Compound	Space group	Case	Theory	Remark	Result
monoclinic hafnium dioxide	P21/c, monoclinic	calcium incorporated on the hafnium sublattice paired with indium incorporated on the hafnium sublattice (Ca_{Hf}–In_{Hf})	DFT-HSE06	shallow levels aren't counted	minimum stable defect charge q -3 e
GaAl7O12	R-3, rhombohedral	nitrogen incorporated on the oxygen sublattice (N_{O}), Wyck. 18f, x/a = 0.0, y/b = 0.16, z/c = 0.25	r²SCAN with HSE06 band edges	-	number of unpaired electrons in the +3 charge state 0.00; number of unpaired electrons in the +2 charge state 1; number of unpaired electrons in the +1 charge state 0.00; number of unpaired electrons in the 0 charge state 1; number of unpaired electrons in the -1 charge state 0.00
CaZr(SO4)3	R3c	self-trapped hole	DFT-r2SCAN	-	polaron self-trapping energy 1.27 eV; height of the level above the top of the valence band 2.96 eV; structural distortion energy ΔE_dist 1.69 eV
barium hexachloroplatinate(IV)	C2/c, monoclinic	potassium incorporated on the barium sublattice (K_{Ba}), in equilibrium with the host's decomposition products	r²SCAN+rVV10 with HSE06 band edges	further charges may be stable	midgap formation energy 1.05 eV